Computed values

aqueous half-reaction [AsO2(OH)2]⁻ + 2 H⁺ + 2 e⁻ ⇌ [AsO(OH)2]⁻ + H2O / PBE0-D3(BJ)/SMD//B3LYP-D4 with 12 explicit outer waters (remark: the method's mean absolute error on like measurements is 0.19 V) / standard half-cell reduction potential versus SHE: 0.27 V
Co(NH2)⁺ + NH2 dissociation channel of isolated Co(NH2)2⁺ / ωB97M-V//ωB97X-D3(BJ) (remark: not checked against measurements) / ΔE of dissociation at 0 K: 2.64 eV
MoO(OH)Cl2* → MoO2Cl2* + H* on the Si-terminated Mo5Si3(110) surface / rev-vdW-DF2 (remark: this method puts whole depositions too far uphill; a bond is so stretched that an adsorbate may be little more than its pieces) / ΔE of reaction with adsorbates at infinite separation: 0.15 eV
cassiterite (O2Sn), substitutional H impurity at the O site (H_O), +1 charge state, 1 × 10²⁰ defects per cm³, excluding scattering by free carriers, isotropic average / PBEsol (partly with r2SCAN force constants) + T-matrix and Boltzmann transport (remark: the same calculation in r2SCAN missed its lab check on dopants that give free carriers; the defect's scattering is probably a little low; rough, as a distortion around the defect is nearly unstable) / lattice thermal conductivity at 300 K with defect scattering from force-constant changes only: 25.6 W/mK
a-SiCN:H (21 at.% H, Si46N32C26H28), one CO molecule, one cell's bottleneck, ring composition 9 Si, 4 C, 5 N, center 1.4 Å from the nearest unperturbed host atom, shortest guest–host distance 1.93 Å (O–H) / PBE0-D3(BJ) on r2SCAN+rVV10 geometries (remark: not checked against measurements; the glass is a bond-switching model; for the intact gas, which may also react with the glass) / E_a for permeation (highest transition state on the easiest route through the glass vs. the free gas): 1.94 eV / diffusion activation energy E_D (maximum along the most favourable pathway through the glass, measured from the most stable site): 1.88 eV
lone Co atom adsorbed on Cl-covered Si(100)-2×1 (two Cl per dimer, one on each Si atom) / r2SCAN+rVV10 (remark: may depend on the cell and k-mesh; functionals disagree on its spin) / nearest-neighbour distance to Cl at the saddle point for the most facile hop: 2.28 Å / saddle-point height over the outermost atom of the clean surface, lowest-energy hopping path: -0.73 Å / q_Bader at the saddle point of the easiest hop: 0.52 e / magnitude of the adatom's Hirshfeld magnetic moment (spin only) at the easiest hop's transition state: 1.82 μ_B
α-cristobalite SiO2(101) surface with 4.9 single silanol groups per nm², surface O atom (bonded to H and Si, and to Ta of the adsorbate; donating an H bond to O; 0.2 Å below the adsorbate-free surface's top heavy atom) beside intact adsorbed TaCl5, adsorbed at a surface density of 0.61 × 10¹⁴ per cm² / r2SCAN on r2SCAN+rVV10 geometries / ground-state Bader charge of O: -1.49 e / atoms-in-molecules (AIM) charge on O with the core vacancy present and its charge counted: -0.95 e
GaN, substitutional Pd impurity at the Ga site (Pd_Ga), spin state with total moment 3 μB for defect charge 0 and 2 μB for defect charge -1 / r2SCAN + one-dimensional multiphonon theory with HSE06 coupling (remark: other routes probably dominate; such values missed their lab check badly, and real capture can be far faster) / direct MPE hole capture cross section at 300 K (initial charge -1): 1.5e-20 cm²
reaction Si2H6* → 2 SiH3* on Si-terminated C54-TiSi2(111) precovered with 3.7 N(CH3)2 per nm², A = 1.36 nm² / harmonic transition-state theory on RPBE//rev-vdW-DF2 (remark: the layer rearranges into a higher form than its reference, and a lower one may exist) / log10 of the reverse rate coefficient in s⁻¹ per surface site at 300 °C, for unit coverages of the reacting species: 7.4 / log10 of the reactive sticking probability at 300 °C, assuming no blocking by the layer: -20.7
gas-phase ion-pair formation e⁻ + SeCl(NMe2) → SeCl⁻ + NMe2⁺ + e⁻ / r2SCAN-D4//ωB97X-D3(BJ) (remark: not checked against measurements; a ground state's spin is unsure; the ion is taken intact, though it has a lower isomer) / thermochemical threshold E_th(0 K): 8.46 eV
bare rhenium (0001) facet, etch step CH3Cl(g) → CH3 (on 3 Re) + Cl (on 3 Re) (CH3Cl breaking its C-Cl bond), cell area 1.05 nm² / r2SCAN+rVV10 / r(Cl-C) at the TS, bond broken: 2.24 Å / lower bound on the barrier's imaginary frequency along the reaction coordinate at the transition state: 386 cm-1
adsorbed cyclo[C(CH2CH3)(SiI3)CHCHCHCH] on the Si-terminated NiSi2(111) surface / rev-vdW-DF2 (remark: this method missed its lab check on binding energies) / adsorption free energy in the harmonic approximation at 200 °C and 10 Pa: 0.50 eV / adsorption free energy in the harmonic approximation at 300 °C and 10 Pa: 0.83 eV / adsorption free energy in the harmonic approximation at 400 °C and 10 Pa: 1.15 eV